Calculated properties

## amorphous InGaZnO4 with a low mass density of 4.75 g cm⁻³, O atom (bonded to 1 In and 2 Ga; 3.02 Å from the defect) at interstitial H (charge -1; as a hydroxyl; nearest metals Ga at 2.5 Å, Zn at 2.5 Å, Ga at 2.9 Å, Zn at 2.9 Å and Zn at 3.2 Å)
r2SCAN results
remark: such values missed their lab check; a learned potential made the glass; metals trap two of the electrons, and in HSE06 such forms are almost never as stable as charge +1; includes a lasting rearrangement of the glass
¹⁷O NMR quadrupolar coupling parameter C_Q: 5.32 MHz
quadrupolar asymmetry parameter ηQ: 0.61

## amorphous phase of In-Ga-Zn-O with 1:1:2 cation stoichiometry, O atom (bonded to 1 In and 2 Zn; to 1 In and 3 Zn without the defect; 3.14 Å from the defect) at an O vacancy holding one H (charge +1; as H on metal; the missing O was bonded to 2 In and 2 Zn; nearest metals Zn at 1.8 Å, In at 2.1 Å, In at 2.3 Å, Zn at 2.5 Å and In at 3.1 Å)
HSE06 on r2SCAN geometries results
remark: such values missed their lab check; a learned potential made the glass
¹⁷O NMR quadrupolar coupling parameter C_Q: 5.93 MHz

## amorphous phase of In-Ga-Zn-O with 3:2:1 cation stoichiometry, O atom (bonded to 1 In and 2 Ga; 2.74 Å from the defect) at interstitial H (charge +1; as a hydroxyl; nearest metals Ga at 2.4 Å, In at 2.6 Å, Zn at 2.6 Å, Ga at 2.8 Å and In at 3.1 Å)
HSE06 on r2SCAN geometries results
remark: such values missed their lab check; a learned potential made the glass
¹⁷O NMR quadrupolar coupling parameter C_Q: -4.86 MHz

## amorphous phase of In-Ga-Zn-O with 1:4:1 cation stoichiometry, O atom (bonded to 3 Ga; 2.50 Å from the defect) at an O vacancy holding one H (charge -1; as H on metal; the missing O was bonded to 1 In and 2 Ga; nearest metals Ga at 1.7 Å, In at 1.8 Å, Ga at 2.3 Å, Ga at 3.2 Å and Ga at 3.3 Å)
r2SCAN results
remark: such values missed their lab check; a learned potential made the glass; metals trap two of the electrons, and in HSE06 such forms are almost never as stable as charge +1
¹⁷O NMR quadrupolar coupling parameter C_Q: 5.85 MHz
quadrupolar asymmetry parameter ηQ: 0.84

## amorphous In-Zn-O with In:Zn = 1:3, O atom (bonded to 1 In and 3 Zn; 2.48 Å from the defect) at an O vacancy holding one H (charge -1; as H on metal; the missing O was bonded to 1 In and 3 Zn; nearest metals Zn at 1.9 Å, Zn at 2.0 Å, Zn at 2.1 Å, In at 2.1 Å and Zn at 3.0 Å)
r2SCAN results
remark: such values missed their lab check; a learned potential made the glass; it may ionize in a larger cell; metals trap two of the electrons, and in HSE06 such forms are almost never as stable as charge +1
¹⁷O NMR quadrupolar coupling parameter C_Q: 2.18 MHz
quadrupolar asymmetry parameter ηQ: 0.67

## amorphous phase of In-Ga-Zn-O with 4:2:3 cation stoichiometry, O atom (bonded to 1 Ga and 2 Zn at 1.78 to 1.97 Å), defect-free quenched configuration #5
r2SCAN results
remark: such values missed their lab check; a learned potential made the glass; the sign means little, as η is near 1
¹⁷O NMR quadrupolar coupling parameter C_Q: 3.90 MHz
quadrupolar asymmetry parameter ηQ: 0.94

## a-In2O3, O atom (bonded to 4 In; 2.71 Å from the defect) at an O vacancy holding one H (charge +1; as H on metal; the missing O was bonded to 4 In; nearest metals In at 2.0 Å, In at 2.1 Å, In at 2.4 Å, In at 2.4 Å and In at 3.7 Å)
HSE06 on r2SCAN geometries results
remark: such values missed their lab check; a learned potential made the glass
¹⁷O NMR quadrupolar coupling parameter C_Q: 2.21 MHz

## amorphous phase of In-Ga-Zn-O with 1:3:6 cation stoichiometry, O atom (bonded to 1 Ga and 2 Zn; 3.27 Å from the defect) at an O vacancy (charge 0; the missing O was bonded to 1 Ga and 2 Zn; nearest metals Ga at 1.5 Å, Zn at 1.6 Å, Zn at 2.6 Å, Ga at 2.9 Å and Zn at 3.7 Å)
r2SCAN results
remark: such values missed their lab check; a learned potential made the glass; includes a lasting rearrangement of the glass
¹⁷O NMR quadrupolar coupling parameter C_Q: 3.78 MHz
quadrupolar asymmetry parameter ηQ: 0.55

## amorphous phase of In-Ga-Zn-O with 5:1:3 cation stoichiometry, O atom (bonded to 3 In and 1 Zn at 2.00 to 2.19 Å), defect-free quenched configuration #1
LAK on r2SCAN geometries results
remark: such values missed their lab check; a learned potential made the glass
¹⁷O NMR quadrupolar coupling parameter C_Q: -0.79 MHz

## amorphous Ga-Zn-O with Ga:Zn = 1:5, O atom (bonded to 2 Ga and 2 Zn at 1.93 to 2.12 Å), defect-free quenched configuration #2
LAK on r2SCAN geometries results
remark: such values missed their lab check; a learned potential made the glass
¹⁷O NMR quadrupolar coupling parameter C_Q: 2.37 MHz

## a-Ga2O3, O atom (bonded to 3 Ga; 3.49 Å from the defect) at an O vacancy (charge +2; the missing O was bonded to 3 Ga; nearest metals Ga at 2.2 Å, Ga at 2.4 Å, Ga at 2.7 Å, Ga at 3.4 Å and Ga at 3.5 Å)
HSE06 on r2SCAN geometries results
remark: such values missed their lab check; a learned potential made the glass
¹⁷O NMR quadrupolar coupling parameter C_Q: 5.66 MHz

## amorphous In-Ga-O with In:Ga = 2:1, O atom (bonded to 3 In and 1 Ga; 3.37 Å from the defect) at interstitial H (charge +1; as a hydroxyl; nearest metals Ga at 2.5 Å, Ga at 2.6 Å, Ga at 2.6 Å, In at 2.8 Å and In at 2.9 Å)
r2SCAN results
remark: such values missed their lab check; a learned potential made the glass
¹⁷O NMR quadrupolar coupling parameter C_Q: 2.54 MHz
quadrupolar asymmetry parameter ηQ: 0.75

## amorphous phase of In-Ga-Zn-O with 2:2:1 cation stoichiometry, O atom (bonded to 2 In, 1 Ga and 1 Zn; 3.67 Å from the defect) at interstitial H (charge +1; as a hydroxyl; nearest metals In at 2.3 Å, Ga at 2.6 Å, In at 2.6 Å, In at 2.7 Å and Ga at 2.9 Å)
LAK on r2SCAN geometries results
remark: such values missed their lab check; a learned potential made the glass
¹⁷O NMR quadrupolar coupling parameter C_Q: -1.35 MHz

## amorphous phase of In-Ga-Zn-O with 4:1:1 cation stoichiometry, O atom (bonded to 3 In and 1 Ga at 1.85 to 2.35 Å), defect-free quenched configuration #3
r2SCAN results
remark: such values missed their lab check; a learned potential made the glass
¹⁷O NMR quadrupolar coupling parameter C_Q: 3.60 MHz
quadrupolar asymmetry parameter ηQ: 0.31

## amorphous phase of In-Ga-Zn-O with 1:2:1 cation stoichiometry, O atom (bonded to 1 In and 2 Ga at 1.80 to 2.16 Å), defect-free quenched configuration #4
HSE06 on r2SCAN geometries results
remark: such values missed their lab check; a learned potential made the glass
¹⁷O NMR quadrupolar coupling parameter C_Q: 6.57 MHz

## amorphous In-Ga-Zn oxide (In:Ga:Zn = 10:1:1), O atom (bonded to 4 In; 2.90 Å from the defect) at an O vacancy holding one H (charge +1; as H on metal; the missing O was bonded to 4 In; nearest metals In at 2.2 Å, In at 2.2 Å, In at 2.3 Å, In at 2.3 Å and In at 3.4 Å)
HSE06 on r2SCAN geometries results
remark: such values missed their lab check; a learned potential made the glass
¹⁷O NMR quadrupolar coupling parameter C_Q: 2.02 MHz

## amorphous In-Ga-Zn oxide (In:Ga:Zn = 2:3:1), O atom (bonded to 1 In and 2 Ga; 2.12 Å from the defect) at an O vacancy (charge +2; the missing O was bonded to 1 In, 2 Ga and 1 Zn; nearest metals Ga at 1.9 Å, Ga at 2.2 Å, Zn at 2.3 Å, In at 2.7 Å and Ga at 3.0 Å)
HSE06 on r2SCAN geometries results
remark: such values missed their lab check; a learned potential made the glass
¹⁷O NMR quadrupolar coupling parameter C_Q: 6.45 MHz

## amorphous phase of In-Ga-Zn-O with 1:1:4 cation stoichiometry, O atom (bonded to 4 Zn; 3.52 Å from the defect) at an O vacancy holding one H (charge -1; as H on metal; the missing O was bonded to 4 Zn; nearest metals Zn at 1.1 Å, Zn at 1.6 Å, Zn at 2.2 Å, Zn at 3.2 Å and Zn at 3.3 Å)
r2SCAN results
remark: such values missed their lab check; a learned potential made the glass; metals trap two of the electrons, and in HSE06 such forms are almost never as stable as charge +1; includes a lasting rearrangement of the glass
¹⁷O NMR quadrupolar coupling parameter C_Q: 3.91 MHz
quadrupolar asymmetry parameter ηQ: 0.65

## amorphous In-Ga-Zn oxide (In:Ga:Zn = 2:1:3), O atom (neighbours Zn at 2.02 Å (which has 4 O), Zn at 2.04 Å (4 O), In at 2.12 Å (5 O), Zn at 2.21 Å (5 O); 2.69 Å from the defect) at an O vacancy (charge +2; the missing O was bonded to 2 In and 1 Zn; nearest metals Zn at 2.1 Å, In at 2.2 Å, In at 2.3 Å, In at 3.3 Å and Zn at 3.5 Å)
r2SCAN results
remark: such values missed their lab check; a learned potential made the glass
¹⁷O NMR quadrupolar coupling parameter C_Q: 1.43 MHz
quadrupolar asymmetry parameter ηQ: 0.18

## amorphous phase of In-Ga-Zn-O with 1:3:2 cation stoichiometry, O atom (bonded to 1 In, 1 Ga and 1 Zn at 1.88 to 2.10 Å), defect-free quenched configuration #2
r2SCAN results
remark: such values missed their lab check; a learned potential made the glass
¹⁷O NMR quadrupolar coupling parameter C_Q: 5.21 MHz
quadrupolar asymmetry parameter ηQ: 0.66

## amorphous In-Zn-O with In:Zn = 2:1, O atom (bonded to 3 In at 2.05 to 2.13 Å), defect-free quenched configuration #1
r2SCAN results
remark: such values missed their lab check; a learned potential made the glass
¹⁷O NMR quadrupolar coupling parameter C_Q: 5.53 MHz
quadrupolar asymmetry parameter ηQ: 0.65

## amorphous phase of In-Ga-Zn-O with 5:1:6 cation stoichiometry, O atom (bonded to 2 In and 1 Ga; 2.99 Å from the defect) at an O vacancy holding one H (charge -1; as H on metal; the missing O was bonded to 1 In, 1 Ga and 1 Zn; nearest metals In at 1.7 Å, In at 2.0 Å, In at 2.3 Å, Zn at 2.3 Å and Zn at 3.7 Å)
HSE06 on r2SCAN geometries results
remark: such values missed their lab check; a learned potential made the glass; the structure isn't a minimum in HSE06; metals trap two of the electrons, and in HSE06 such forms are almost never as stable as charge +1
¹⁷O NMR quadrupolar coupling parameter C_Q: -4.48 MHz

## amorphous phase of In-Ga-Zn-O with 3:1:2 cation stoichiometry, O atom (bonded to 1 In and 2 Zn; 3.12 Å from the defect) at an O vacancy holding one H (charge -1; as H on metal; the missing O was bonded to 1 In, 1 Ga and 2 Zn; nearest metals Zn at 1.9 Å, Ga at 1.9 Å, Zn at 2.4 Å, In at 3.2 Å and Ga at 3.4 Å)
LAK on r2SCAN geometries results
remark: such values missed their lab check; a learned potential made the glass; it may ionize in a larger cell; metals trap two of the electrons, and in HSE06 such forms are almost never as stable as charge +1
¹⁷O NMR quadrupolar coupling parameter C_Q: 4.51 MHz

## amorphous phase of In-Ga-Zn-O with 2:1:1 cation stoichiometry, O atom (bonded to 3 In and 1 Zn at 2.05 to 2.29 Å), defect-free quenched configuration #3
r2SCAN with semicore states results
remark: such values missed their lab check; a learned potential made the glass
¹⁷O NMR quadrupolar coupling parameter C_Q: -2.80 MHz